Within AM05, Tl_Ga in La₂Au₄GaGe₃ (#115) (1 in 4) is found to have a density of electronic states g(E) within roughly 0.4 eV on either side of the Fermi level of 0.377 states/eV per atom.
Within r2SCAN meta-GGA, the (0001) face of NiSnSb (#166) (14.1 Å film) is found to have an E_vac − E_F of 4.59 eV.
Within HSE06 hybrid DFT, the (110) surface of Hf3Se4 (C2/m) (13.7 Å film) is found to have a density of electronic states g(E) within roughly 0.2 eV on either side of the Fermi level of 0.325 states/eV per atom.
Within r2SCAN meta-GGA, neutral v_Sb (site 2 of 6) in In₇GaSb₈ (#25) (32-atom cell) is found to have an avg. 1NN radial relaxation around the defect (+ outward, − inward) of -0.361 Å and a maximum host-atom displacement of 0.398 Å.
The (100) face of RbAg₃Se₂ (#12) (15.0 Å film) was studied in HSE06 hybrid DFT, where its calculated minimum direct band gap equals 0.852 eV.
Within DFT-LDA, K_Sr in cubic perovskite cesium strontium trifluoride (1 in 8) is found to have a total spin moment per cell of 0.952 μB and a largest atomic spin magnetic moment of 0.139 μB.
Within SevenNet-0+D3(BJ) (machine-learned potential), C_N in Ga₆NP₂As₃ (#6) (1 in 4) is found to have a substitution energy of 1.58 eV.
Within HSE06 hybrid DFT, the (001) face of Ni₃Al (trinickel aluminide) (#59) (12.8 Å film) (remark: doubtful: it includes the strain energy of another functional's geometry) is found to have a surface energy σ of 2.03 J m⁻².
Within DFT (PBEsol), Zr₂AuAg (#139) is found to have a lowest q = 0 optical phonon frequency ν_opt (minus sign if imaginary) of 95.60 cm^-1.
Cu_Co (site 2 of 2) in Co₃NiAl₄ (#123) (1 in 12) was studied in PET-OMat-S (machine-learned potential), where its substitution energy equals 0.86 eV.
Within r2SCAN meta-GGA, neutral v_Ge in AgBGeO₄ (#82) (28-atom cell) is found to have a total spin moment per cell of 3.999 μB and a largest atomic spin magnetic moment of 0.519 μB.
Within r2SCAN meta-GGA, the (110) surface of Ti2V2GaS8 (Imm2) (14.5 Å film) is found to have a surface energy σ of 0.37 J m⁻².
The (110) face of Y₂Sc₃ (#139) (4.8 Å film) was studied in AM05, where its density of electronic states g(E) within roughly 0.2 eV on either side of the Fermi level equals 2.767 states/eV per atom.
Ta₃MoGa₂C₂ (#156) was studied in vdW-DF3-opt1 (remark: doubtful: it includes the strain energy of another functional's geometry), where its ΔH_f equals -0.47 eV/atom.
Within DFT (PBEsol), Te_As in Ba₂Ag₂AsSb (#187) (1 in 4) is found to have a substitution energy of -0.25 eV.
The (110) face of NaO (disodium peroxide) (#64) (6.4 Å film) was studied in r²SCAN+D3(BJ)-ATM, where its E_vac − E_VBM equals 3.42 eV.
InGaZnO₄ (indium gallium zinc oxide) (#160) was studied in mBEEF, where its calculated largest energy gap near the Fermi level equals 1.914 eV and its calculated energy of the lowest unoccupied state relative to the highest occupied state equals 1.914 eV. When InGaZnO4 (R-3m) is measured, the band gap is 3.5 eV (single crystal).
A (110)-oriented slab of Ti₃Te₄ (about 7 Å thick, with Se for the outermost Te) was studied in DFT (PBEsol), where its total magnetic moment per atom equals 0.06 μB per atom.
Within DFT (PBEsol), neutral v_Ni (site 5 of 5) in LaScNi₁₀ (#47) (24-atom cell, from the pure elements) is found to have a formation energy of 1.77 eV.
Within N12, RaWF₆ (#166) is found to have a density of electronic states g(E) within roughly 0.2 eV on either side of the Fermi level of 1.606 states/eV per atom.
Zn_Au (12-fold site) in Au₇Cu₂ (#189) (1 in 21) was studied in r²SCAN+rVV10 (remark: doubtful), where its density of electronic states g(E) within roughly 0.4 eV on either side of the Fermi level equals 0.289 states/eV per atom.
Ba2ZrMnO6 (Fm-3m) was studied in HSE06 hybrid DFT (remark: not the ground state), where its average volume per atom equals 13.0 A^3/atom.
Within r2SCAN meta-GGA, Au₅Ag₄Ge (#123) is found to have a density of electronic states g(E) within roughly 0.2 eV on either side of the Fermi level of 0.301 states/eV per atom.
Cd2Zn3HgS5Te (P1) was studied in HSE06 hybrid DFT, where its volumetric mass density equals 5.244 g/cm3, its mean NN distance equals 2.429 Å, its lattice parameter along the a axis equals 6.638 Å, its lattice constant b equals 7.042 Å, its cell parameter along the c axis equals 7.094 Å and its Zn–neighbour distance averaged over the 4 closest atoms equals 2.408 Å.